Calculated properties

Formula & Symmetry & System & Method & Remark & Calculated energy separation between the highest filled and lowest empty states [eV] \\
\hline
MnBi2GeS6 & R3 & neutral S vacancy (2-fold site), 30-atom cell & r2SCAN+rVV10 & not the ground state; doubtful: the cells may differ in a second way, such as a distortion that only some of them made, so their differences needn't come from the stated change & 0.070 \\